Computed values

## Li2ZnSe2 (Pmn21)
HSE06 results
calculated smallest direct band-gap energy Eg,dir: 3.20 eV
calculated band gap with SOC: 3.09 eV